Computed values

Ti2O, (10-10) film, about 10 Å thick
functional: DFT-PBE
density of states within about 0.2 eV of the Fermi level: 1.249 states/eV per atom

tetrataenite (NiFe), (110)-oriented surface, film thickness 7.0 Å
functional: WC
density of states within about 0.2 eV of the Fermi level: 1.070 states/eV per atom
largest spin moment on one atom: 2.885 μB

HfRuTiN3 [Imm2, #44]
functional: rev-vdW-DF2
density of states within about 0.2 eV of the Fermi level: 0.377 states/eV per atom

HfTiVN3 [Imm2, #44], (010)-oriented surface, film thickness 6.5 Å
functional: optB88-vdW
density of states within about 0.2 eV of the Fermi level: 0.492 states/eV per atom

C40 TaSi2 [P6222], (0001) surface, 11.0 Å film
functional: DFT-r2SCAN
density of states within about 0.2 eV of the Fermi level: 0.684 states/eV per atom

Mo3B2 [P4/mbm, #127], (100)-oriented surface, film thickness 9.0 Å
functional: DFT-r2SCAN
density of states within about 0.2 eV of the Fermi level: 0.431 states/eV per atom

MgTiCu2 [P4/mmm, #123]
functional: DFT-PBE
density of states within about 0.2 eV of the Fermi level: 0.658 states/eV per atom
spin polarisation near the Fermi level: 23.40 %
largest spin moment on one atom: 0.306 μB

Co3Fe [Pm-3m, #221], (111)-oriented surface, film thickness 4.0 Å
functional: DFT-PBEsol
remark: doubtful
density of states within about 0.2 eV of the Fermi level: 1.357 states/eV per atom